Simulation summary

PBE run on GaGeSbTe4, ultrathin sheet, biaxially strained in plane by +1.2% (remark: doubtful) finished: valence band maximum below the vacuum level = 5.08 eV
HSE06@PBE run on Ga4SSe3 [P3m1, trigonal] finished: calculated minimum direct energy gap = 1.629 eV
PBEsol run on Fe2Co3Ag3 intermetallic [P4mm, tetragonal], +1.5% strain along the [001] axis, no transverse cell relaxation finished: calculated band gap = 0.00 eV
r²SCAN+rVV10 run on hexagonal Sb2Te, +0.5% biaxial strain parallel to (0001) finished: calculated band gap = 0.00 eV
r2SCAN run on FePdCo2 intermetallic [I4/mmm, tetragonal], -2.4% biaxial strain parallel to (001) finished: density of electronic states g(E) within roughly 0.2 eV on either side of the Fermi level = 0.761 states/eV per atom, average v_F = 3.828 10⁵ m/s, spin polarization near the Fermi level = -66.83 %, maximum site-projected spin moment = 3.027 μ_B, energy relative to the unstrained structure = 10.49 meV per atom, mean in-plane normal stress in the tension-positive convention = -5.805 GPa
SevenNet-0 (machine-learned potential) run on Ta3Al3C5 (tantalum aluminum carbide) [P63/mmc, hexagonal] finished: G_VRH = 98.11 GPa, E_Hill = 254.5 GPa, elastic modulus C11 = 367.1 GPa, elastic modulus C12 = 176.4 GPa, elastic modulus C13 = 132.5 GPa, elastic modulus C33 = 289.2 GPa
HSE06 run on RbLiBa2Cl6 (rubidium lithium barium chloride) [P4/mmm, tetragonal], at p = 3 GPa finished: calculated minimum direct energy gap = 5.046 eV
PBE+D3 run on Ca3LaGe8 (calcium lanthanum germanide) [P-4m2, tetragonal] finished: density of electronic states g(E) within roughly 0.4 eV on either side of the Fermi level = 0.330 states/eV per atom